DFT results

Formula  System  Functional  Remark  Result
(001)-oriented polar orthorhombic Hf0.5Zr0.5O2 (space group Pca2_1) between short-circuited titanium-terminated TiN(111) electrodes  8 cation planes thick, ordered alloy, rock-salt TiN strained to fit the film, abrupt single-domain model, polarization counted from cubic fluorite, with Nb in place of all the outermost cations and 1/2 O added for each outermost cation at its top interface  TASK on r2SCAN+rVV10 geometries  not checked against measurements  ferroelectric modulation of the two-interface mean electron barrier (P↑ minus P↓) 0.22 eV
low-density non-crystalline InGaZnO4 (mass density 5.24 g/cm³)  In atom (with a share of the trapped electrons; neighbours O at 2.07, 2.13 and 2.21 Å; nearest metal In at 2.84 Å; 1.78 Å from the defect) at an O vacancy with one H 4.2 Å away (charge -1; as H on metal; the missing O was bonded to 2 In and 1 Zn; the metals nearest to the vacant site are In at 1.6 Å, In at 1.8 Å, Zn at 2.2 Å, Zn at 2.6 Å and In at 3.4 Å)  r2SCAN ΔSCF  not checked against measurements; a learned potential made the glass; metals trap two of the electrons, and in HSE06 such forms are almost never as stable as charge +1; without the cell's charged background, about 0.2 eV higher per unit of positive charge  In 3d core-level binding energy shift relative to the In average in the defect-free film -0.14 eV